First-principles data

an M-phase (P21/c) Hf$_{0.5}$Zr$_{0.5}$O$_2$ (111) film with 5 layers of metal ions and vacuum on both sides (alternating Hf and Zr planes, 3 NH$_3$ adsorbed per 49 Å² cell on each surface) was studied in r2SCAN+rVV10 (remark: not checked against measurements; sensitive to the arrangement of H), where its avg. bond length (cation layer no. 1 from the higher-vacuum-level surface) equals 2.143 Å, its avg. bond length (cation layer no. 2 from the higher-vacuum-level surface) equals 2.130 Å, its avg. bond length (cation layer no. 3 from the higher-vacuum-level surface) equals 2.132 Å, its avg. bond length (cation layer no. 4 from the higher-vacuum-level surface) equals 2.132 Å and its avg. bond length (cation layer no. 5 from the higher-vacuum-level surface) equals 2.138 Å.

Within TASK, interstitial H near the interface of amorphous HfO2 on amorphous SiO2 (5.5 Å into the amorphous HfO2 from interface 2, bonded to 1 O at charge +2, bonded to 3 Hf at charge -1) (remark: one site in one model; the same calculation in HSE06 missed its lab check) is found to have a (+1/-1) charge transition level above the VBM of amorphous HfO$_2$ of 3.44 eV.

Within DD-r2SCAN, Si incorporated on the Zr sublattice in monoclinic ZrO$_2$ (N↑ − N↓ equivalent to 0 μB at q = 0 and 1 μB at q = -1, higher-lying local minimum at q = 0) (remark: such values missed their lab check) is found to have a Franck-Condon photoionization energy for electron release from charge -1 of 3.24 eV.

Within transition-state theory on optB88-vdW//r2SCAN+rVV10, the reaction Hf(NEtMe)4 → Hf(NEtMe)3* + NEtMe* (Hf(NEtMe)4 = tetrakis(ethylmethylamido)hafnium) on amorphous Al$_2$O$_3$ with 7.2×10¹⁴ OH/cm² (A = 2.22 nm², P = 10 Pa) (remark: r2SCAN+rVV10 missed its lab check on sticking probabilities; includes a surface proton's move; one patch of a glass that a learned potential made; the slab has a lower form; with estimated vibrations) is found to have a log k (base 10, k in s⁻¹) for the surface reaction from the adsorbed state at 250 °C of 5.1.

Within r2SCAN+rVV10 on rev-vdW-DF2 geometries, an ordered monolayer of the phosphonic acid C8H19O3P (R-PO(OH)2 → RPO3H* + H*, R = octyl, H* on a surface anion) on clean anatase TiO$_2$(101) surface (surface density 2.58 molecules per nm², 1 in each cell) (remark: not checked against measurements) is found to have a ΔE$_{rxn}$ per molecule (vs uncoated surface + gas, negative if favourable) of -3.07 eV.

Within r2SCAN+rVV10, initially bare Al(110), after adsorbing 6.7 F per nm² (0.90 nm² cell) (remark: a rebuilt layer, which a real surface needn't reach) is found to have a mean net atomic charge (Bader) before modification, surface Al that gains 1 added F neighbours of -0.03 e, a mean net atomic charge (Bader) after modification, surface Al with 1 added F neighbors of 0.53 e, a starting mean length of the surviving Al–Al back bonds at surface Al to which 1 added F will be bonded of 2.799 Å and a mean bond distance from surface Al carrying 1 added F to its back-bonded Al neighbours, intact bonds, after modification of 2.835 Å.

structurally amorphous W$_{65}$P$_{35}$ (amorphized by a melt-quench cycle) was studied in PBEsol (remark: a learned potential made the glass), where its typical P–P nearest-neighbor distance equals 2.83 Å, its typical separation between each P atom and its closest W atom equals 2.39 Å and its typical W–W nearest-neighbor distance equals 2.67 Å.

Within r2SCAN + transition-state theory with a kT/h prefactor, a regular O atom near the interface of amorphous Al2O3 on amorphous In3GaZn2O8 (0.4 Å into the amorphous Al2O3 from interface 2, total charge +1, reaction: O-H → H on another O, sought towards the channel's middle) (remark: one path at one site in one model; not checked against measurements) is found to have an order of magnitude, log10(k/s⁻¹), of the forward rate with zero-point vibrational energy correction at 125 °C of 8.5, an order of magnitude, log10(k/s⁻¹), of the forward rate with zero-point vibrational energy correction at 400 °C of 10.5, a log10(k$_{rev}$/s⁻¹) with zero-point energy correction at 125 °C of 1.1 and a log10(k$_{rev}$/s⁻¹) with zero-point energy correction at 400 °C of 6.1.

Within B2GP-PLYP-D3(BJ)//ωB97X-D3(BJ), the gas-phase dissociation AsCl2(OtBu) → AsCl2 + OtBu (remark: not checked against measurements) is found to have a D_0 of 3.22 eV.

rutile TiO2 with 2 Al for Ti and 1 O vacancy in 16 formula units (lowest arrangement found, (001) film clamped to the lattice of RuO2, space group Fmm2) was studied in r2SCAN+rVV10 (remark: not checked against measurements; the rutile cell can't hold a distortion that may lower it), where its effective CN of Ti atoms equals 5.6, its greatest distance of any Ti atom from its ideal site equals 0.41 Å and its greatest distance of any O atom from its ideal site equals 0.21 Å.

A Ga atom (bonded to 4 O; 3.94 Å from the defect) at an O vacancy (charge +2; the missing O was bonded to 1 In, 1 Ga and 1 Zn; nearest metals In at 2.2 Å, Zn at 2.3 Å, Ga at 2.8 Å, Zn at 3.1 Å and Zn at 3.4 Å) in a-InGaZnO (In:Ga:Zn = 1:1:4) was studied in HSE06 on r2SCAN geometries (remark: such values missed their lab check; a learned potential made the glass), where its ⁷¹Ga quadrupolar coupling constant C_Q equals -19.0 MHz.

Within HSE06, Ga on Si's site next to interstitial Fe in diamond cubic Si [Fd-3m] (charge +1, spin 2, about Cs symmetry, nucleus: Fe with 1 Ga at 2.43 Å and 9 Si at 2.46 to 2.89 Å, part of the defect and with the most spin) (remark: transition-metal guests' couplings missed their lab check; the orbital term is left out, and may be large) is found to have a ⁵⁷Fe Fermi contact coupling of -12.7 MHz and an iron-57 axial hyperfine constant (A∥ − A$_{iso}$)/2 of -3.33 MHz.

Within r2SCAN-D4//ωB97X-D3(BJ), the gas-phase dissociation RhCp(N2) → RhCp + N2 (remark: not checked against measurements; a ground state's spin is unsure) is found to have a D_0 of 1.21 eV.

Within harmonic transition-state theory on optB88-vdW//rev-vdW-DF2, C$_2$H$_5$* dissociation into CH$_3$* and CH$_2$* on the Al/Sc-terminated Al$_3$Sc(111) surface (remark: the same calculation in rev-vdW-DF2 missed its lab check on barriers) is found to have a log10 of the forward rate constant in s⁻¹ at 200 °C of -4.6, a log10 of the forward rate constant in s⁻¹ at 300 °C of -1.5, a log10 of the forward rate constant in s⁻¹ at 400 °C of 0.8 and a 300 °C reverse rate constant per site at unit coverages, log10(k/s⁻¹) of -5.0.

a free pair of neutral silicon and zirconium atoms (pair energy minus the sum of the isolated-atom energies, lowest state found) was studied in scalar-relativistic Hartree-Fock (remark: not checked against measurements), where its interatomic potential at 0.5 Å equals 1116.9 eV, its interatomic potential at 0.6 Å equals 627.4 eV, its interatomic potential at 0.7 Å equals 385.2 eV, its interatomic potential at 0.8 Å equals 253.6 eV, its interatomic potential at 0.9 Å equals 171.9 eV and its interatomic potential at 1 Å equals 114.5 eV.

C incorporated on the In sublattice in c-In$_2$O$_3$ (1×10²⁰ cm⁻³ of C_In defects with charge +1, C2 host site, C relaxed into an interstitial-vacancy-like configuration, phonon scattering by free carriers ignored) was studied in HSE06 (partly with r2SCAN force constants) + T-matrix and Boltzmann transport (remark: the same calculation in r2SCAN missed its lab check on dopants that give free carriers; the defect's scattering is probably a little low; rough, as an atom is too loosely held to be harmonic), where its lattice thermal conductivity at 300 K with defect scattering from force-constant changes only equals 8.07 W/(m K).

Within HSE06 on r2SCAN geometries, Si$_3$Ge (space group P-4m2) in which Bi replaces 6.25% of the Ge atoms (7.5×10²⁰ cm⁻³) (ordered alloy phase, periodic dopants in the neutral charge state, undoped r2SCAN lattice vectors, spin-orbit effects omitted) (remark: not checked against measurements) is found to have a dopant-induced VB edge shift (host-core reference) of -0.025 eV, a retained spectral weight at the valence band maximum (VBM) of 99 %, a Bi character of the VBM of 2.8 %, an E$_C$(doped) − E$_C$(undoped) with the host cores aligned of -0.250 eV, a spectral weight P$_{Km}$(k) of the conduction band edge state of 87 % and a Bi character at the bottom of the conduction band of 8.7 %.

Within HSE06, fluorine substituting for oxygen in amorphous indium gallium zinc oxide (In:Ga:Zn = 2:2:1) (first shell of the O site before the defect is introduced: Ga at 1.86 Å, In at 2.09 and 2.23 Å) (remark: a learned potential made the glass; not checked against measurements; one site in one model) is found to have an E$_{CBM}$ - E(+1/-1) of -0.69 eV.

the aqueous cleavage of the Si-Si bond of Si(OH)-Si under the dimer of a nine-atom cage cut from Si(100) and capped with H (a cluster model of silicon) by HF (microsolvated by 3 extra waters, 1 mol/L etchant, associative route) was studied in PBE0-D3(BJ)/SMD//B3LYP-D4 (remark: this method missed its lab check; the change with temperature is unreliable), where its log₁₀(k$_{TST}$/s⁻¹) per bond (80 °C, [etchant] = 1 M) equals -0.2.

HCOOH* dissociation to CHOH* + O* at the (111) surface of copper was studied in optB88-vdW//rev-vdW-DF2 (remark: the same calculation in rev-vdW-DF2 missed its lab check), where its E$_a$ from the adsorbed reactant equals 1.86 eV and its transition-state energy relative to the gas-phase reactant equals 1.39 eV.

Within detailed balance with unit sticking on rev-vdW-DF2, TaCl$_4$ surface species on an Al$_3$Ta(110) slab with aluminum termination (remark: this method missed its lab check on binding energies; the program warned about an electronic state) is found to have a log10 of the desorption rate constant in s⁻¹ at 200 °C of -16.5, a log10 of the desorption rate constant in s⁻¹ at 300 °C of -10.5 and a log10 of the desorption rate constant in s⁻¹ at 400 °C of -6.3.

the gas-phase dissociation n-C4H10⁺ → CH3CHCH2CH3 + H⁺ (parent molecule: butane) was studied in ωB97M-V//ωB97X-D3(BJ) (remark: not checked against measurements), where its D(0 K) equals 7.46 eV.

A Ga atom (with a share of the trapped electrons; neighbours O at 1.86, 1.92 and 1.96 Å; nearest metal Ga at 2.49 Å; 1.59 Å from the defect) at an O vacancy (charge 0; the missing O was bonded to 3 Ga; nearest metals Ga at 1.6 Å, Ga at 1.6 Å, Ga at 1.9 Å, Ga at 3.4 Å and Ga at 3.5 Å) in am-Ga$_2$O$_3$ was studied in HSE06 ΔSCF on r2SCAN geometries (remark: not checked against measurements; a learned potential made the glass), where its Ga 2p core-level shift (CLS) from the mean Ga binding energy in the pristine film equals 0.02 eV.

the gas-phase reaction InH2Et → InHEt + H was studied in a collision-limit estimate on ωB97M(2)//PBE0-D3(BJ) (remark: not checked against measurements), where its log10 of an upper bound on the high-pressure rate constant in s⁻¹ at 200 °C equals -16.3, its log10 of an upper bound on the high-pressure rate constant in s⁻¹ at 300 °C equals -10.6 and its log10 of an upper bound on the high-pressure rate constant in s⁻¹ at 400 °C equals -6.5.